DFT results

DFT (r2SCAN) predicts that a pair made of an oxygen interstitial and tungsten replacing indium in InGaZnO4 (indium gallium zinc oxide) (space group No. 10) (Ga and Zn ordered in rows, charge +3, C1 symmetry, atom: the defect's O, with 1 O and 1 W as neighbours) (remark: further local modes may be missing) has a ∠O–O–W of 119 °.